Calculated properties

[r2SCAN+rVV10] dicobalt hexacarbonyl tert-butylacetylene adsorbed on bare hexagonal La2O3(0001), adsorbed without dissociation, 0.83/nm²: largest change in Co–Co bond distance upon adsorption = 0.055 Å